Simulation summary

Formula	Space group	Case	Method	Calculated E_gap [eV]
rhombohedral LaScSbTe	R3m	using the LaYSbTe cell parameters	DFT (r2SCAN)	0.0